DFT (r2SCAN) run on tetragonal Ga4AuRh5 [P4/mmm] finished: energy to give off solid Ga = 1.48 eV per Ga atom
derived from diffusion Monte Carlo on cohesion (with LDA's fixed nodes) and from the RPA on formation and cohesion (on r2SCAN's orbitals) run on tetragonal ammonium tetrafluoroaluminate (NH4AlF4) [P42/mbc] finished: shortfall of the RPA's cohesive energy = 0.19 eV per atom
DFT (r2SCAN) run on orthorhombic Mn5SiC [Cmcm] finished: bulk modulus = 133 GPa
r2SCAN+rVV10 run on rhombohedral Y2SiS [R-3m] finished: bulk modulus = 77 GPa
DFT (r2SCAN) run on rock-salt YN [Fm-3m], (100) surface finished: ionization potential = 3.33 eV
PBEsol+DMFT at 600 K, paramagnetic run on trigonal AlNi3O6 [P-3m1] finished: largest instantaneous local moment along one axis by DMFT = 1.89 μB, paramagnet's largest lasting local moment along one axis by DMFT = 1.85 μB, gap of the paramagnet by DMFT = 0.0 eV
DFT (r2SCAN) run on monoclinic MoVLiO6(010) [Cm] finished: surface energy = 0.54 J/m2
DFT (r2SCAN) run on Tb2NiB10 [Pbam] (remark: 4f moments left out) finished: magnetic moment = 0.00 μB/atom
r2SCAN+rVV10 run on monoclinic Mg2Na3SbS6 [C2/m] finished: calculated band gap = 1.42 eV
DFT (r2SCAN) run on Ba2InSbO6 [Fm-3m], (211) surface finished: surface energy = 1.44 J/m2
DFT (r2SCAN) run on tetragonal Pd4Nb5P4 [I4/m] finished: shear modulus = 78 GPa, Young's modulus = 207 GPa
r2SCAN+U run on monoclinic Mn4SrO8 [C2/m] (remark: the magnetic order is undecided) finished: largest atomic moment = 3.36 μB, magnetisation = 0.90 T, lead of parallel spins over the best other order = 0.0 meV per magnetic atom
diffusion Monte Carlo on cohesion (with LDA's fixed nodes, against r2SCAN) run on tetragonal ordered MgTe0.75Se0.25 [P-4m2] finished: correction by diffusion Monte Carlo to the cohesive energy = 0.04 eV per atom
diffusion Monte Carlo on cohesion (with LDA's fixed nodes, against r2SCAN+rVV10) run on orthorhombic Sb4S5Cl2 [Pnma] finished: correction by diffusion Monte Carlo to the cohesive energy = -0.15 eV per atom
r2SCAN+DMFT at 600 K with a fixed double counting, paramagnetic run on NbNi2Se3 [P21/m] finished: paramagnet's gap by DMFT = 0.0 eV, mass enhancement by DMFT = 1.42, instantaneous local moment by DMFT = 1.684 μB, lasting local moment by DMFT = 0.19 μB
HSE06 with spin-orbit coupling run on orthorhombic TaCuCs2Se4 [Fddd] finished: excess of the least direct gap over the band gap by HSE06 with spin-orbit coupling = 0.33 eV, narrowing of HSE06's band gap by spin-orbit coupling = 0.05 eV